crystal	symmetry	system	theory	remark	isotropic ¹⁷⁷Hf hyperfine coupling a [MHz]	axial ¹⁷⁷Hf hyperfine coupling b (A∥ = a + 2b) [MHz]
polar orthorhombic HfO₂	Pca2₁	aluminum-on-hafnium substitution adjacent to an aluminum-on-hafnium substitution, charge -1, spin 1/2, about C1 symmetry, nucleus: Hf with 7 O at 2.05 to 2.33 Å, 3.48 Å from the atom with the most spin	HSE06 hybrid DFT	this charge is never the stable one; the electron may be partly the host's own; the isotropic part lacks core polarization	-5.19	0.26
HfSiO4	I41/amd	Fe on Hf's site, charge +1, spin 7/2, about C1 symmetry, nucleus: Hf with 8 O at 2.06 to 2.30 Å, 3.84 Å from the atom with the most spin	r2SCAN on HSE06 geometries	hardly checked against measurements for such a metal; the isotropic part lacks core polarization	-2.35	-0.12
HfZrO₄	Pc	gallium-on-hafnium substitution adjacent to a tungsten-on-hafnium substitution, polar orthorhombic phase, Hf and Zr in alternate (001) planes, charge 0, spin 1/2, about C1 symmetry, nucleus: Hf with 7 O at 2.02 to 2.27 Å, 3.77 Å from the atom with the most spin	PBEsol on HSE06 geometries	hardly checked against measurements for such a metal; the isotropic part lacks core polarization	4.08	0.42